First-principles data

## single Co impurity atom in glassy SiO$_2$ with 1 OH group to 6 Si, q = -1, average of the lowest-energy sites of the cells
r2SCAN meta-GGA results
remark: the glass is a bond-switching model
Bader charge on the Co atom: 0.85 e
total magnetisation: 2 Bohr magnetons

## cubic Ni$_3$Si [Pm-3m], Co$_{\mathrm{Si}}$ defect
r2SCAN meta-GGA results
Bader charge on Co: 0.30 e
local magnetic moment on Co: 2.14 Bohr magnetons
relaxation volume: 1.6 Å^3
closest Co-Ni contact: 2.46 angstrom

## uncovered (0001) face of cobalt, surface Co atom (bonded to 9 Co, and to N of the adsorbate; 0.2 Å above the adsorbate-free surface's top heavy atom) beside intact adsorbed NF3, surface coverage 1.19 nm⁻²
r2SCAN on r2SCAN+rVV10 geometries results
remark: at best metastable, as a reacted form is lower
Bader atomic charge q(Co) in the electronic ground state: 0.07 e
QTAIM charge of Co in the presence of the core hole, including the hole's charge: -0.01 e
Co atomic spin moment (ground state): 1.64 Bohr magnetons
local spin moment of Co in the presence of the core hole: 0.46 Bohr magnetons

## Co interstitial in a-MgAl$_2$O$_4$, q = +2, average of the lowest-energy sites of the cells
r2SCAN meta-GGA results
remark: a learned potential made the glass
Bader charge on the Co atom: 1.30 e
total magnetisation: 3 Bohr magnetons